Calculated properties

At the RPBE on rescaled r2SCAN geometries level, a free-standing 0.78 nm diameter [001] nanowire of titanium disilicide in Cmcm, #63 (12 atoms per unit cell, composition Ti4Si8, T = 300 K, transport along the wire axis) (remark: not checked against measurements) shows a ballistic conductance for a Fermi level shift of -0.2 eV of 3.64 G₀, a ballistic conductance for a Fermi level shift of -0.1 eV of 3.37 G₀, a ballistic conductance for a Fermi level shift of +0.1 eV of 2.56 G₀ and a ballistic conductance for a Fermi level shift of +0.2 eV of 3.17 G₀.